Task: estimate the B2GP-PLYP-D3(BJ)//ωB97X-D3(BJ) result for gaseous MnBr(CO)2⁻ (quartet, anion of: bromodicarbonylmanganese) (remark: the doublet is spin-contaminated, so the true gap may differ much; a ground state's spin is unsure).
Answer: relative electronic energy of the doublet state (quartet = 0) -0.01 eV

Task: estimate the PBE0-D3(BJ)//ωB97X-D3(BJ) result for gaseous MoCl3(NEt2)⁻ (quartet, anion of: trichloro(diethylamido)molybdenum).
Answer: relative electronic energy of the doublet state (quartet = 0) 0.54 eV